DFT results

PbSn2ZnS4 [Cm] (+3% biaxial strain in the (100) plane) was studied in PBEsol+U, where its calculated VBM–CBM gap equals 1.17 eV. Within r²SCAN+D3(BJ), trigonal ZrHf4S6Se4 [P3m1] is found to have a calculated VBM–CBM gap of 0.88 eV. BaPdZn2 [R-3m] (on the lattice of BaCuZn2) was studied in HISS+SOC, where its calculated VBM–CBM gap equals 0.00 eV. trigonal CdBeSSe [P3m1] was studied in r²SCAN, where its calculated VBM–CBM gap equals 1.56 eV. orthorhombic Al2PtCu [Cmmm] was studied in HSEsol, where its calculated VBM–CBM gap equals 0.00 eV. Ru5Cu [P-62m] was studied in HSE, where its calculated VBM–CBM gap equals 0.00 eV. Zn2PCl2 [C2/m] was studied in HSE, where its calculated VBM–CBM gap equals 3.21 eV. Cd3ZnTe4 [P-4m2] was studied in HSE, where its calculated VBM–CBM gap equals 1.64 eV.